Simulation summary

[Mn(NH2OH)2(H2O)4]2+ cation in aqueous media, octahedral, sextet, ligand bound by 1 O on N and 1 amine N, protonated at O on N and amine N; ligand, in any protonation state: hydroxylamine | ωB97M-V/SMD//B3LYP-D4 with no outer waters | Wiberg bond order from Mn to the ligand's O on N: 0.20 | Wiberg bond index (WBI) for Mn–N(amine): 0.18 | smallest Mn–O(water) Wiberg bond index (WBI): 0.13 | largest Mn–O(water) Wiberg bond index: 0.15